Computed values

Zr3Au on SiGe(110)
functional: r2SCAN meta-GGA
interfacial energy γ: -0.93 J/m2

NbGa3/4H-SiC(000-1) interface
functional: r2SCAN meta-GGA
interfacial energy γ: 1.54 J/m2

VAu2/SiGe(100) interface
functional: r2SCAN meta-GGA
interfacial energy γ: 0.76 J/m2

MgIn/Si(111) interface
functional: r2SCAN meta-GGA
interfacial energy γ: 0.45 J/m2